CH$_{2}$NCCH on Al/Cu-terminated θ-CuAl$_{2}$(101) was studied in optB88-vdW//rev-vdW-DF2 (remark: the same calculation in rev-vdW-DF2 missed its lab check), where its adsorption energy (negative if bound) equals -2.63 eV and its formation energy (against CH4(g), NH3(g) and H2(g)) equals 4.50 eV.
Within optB88-vdW//rev-vdW-DF2, the CH(SiI$_{3}$)CHCHCHCH ring adsorbed on Si/Ti-terminated Ti$_{5}$Si$_{3}$(0001) (remark: the same calculation in rev-vdW-DF2 missed its lab check; the program warned about an electronic state; some starts fell apart, so it may be short-lived) is found to have an adsorption energy (negative if bound) of -2.42 eV and a formation energy (against HI(g), SiH4(g), CH4(g) and H2(g)) of 1.30 eV.
Cl atom on Ni-terminated δ-Ni$_{2}$Si(100) with axes b < a < c and a CH$_{2}$CHCH$_{2}$ precoverage of 2.9 nm⁻² (1.05 nm² cell) was studied in rev-vdW-DF2 (remark: this method missed its lab check on clean surfaces), where its adsorption energy (negative if bound) equals -3.32 eV and its change in adsorption energy from the clean surface (positive if weaker) equals 0.24 eV.
SiHCl$_{3}$ adsorbed on fluorinated rutile SnO$_{2}$(110) with 4.7 terminal and 4.7 bridging F per nm² (coverage 0.78 per nm², intact) was studied in r²SCAN+rVV10 (remark: not checked against measurements; depends on the slab's thickness; at best metastable, as a reacted form is lower in r2SCAN+rVV10), where its adsorption energy (negative if bound) equals -0.43 eV.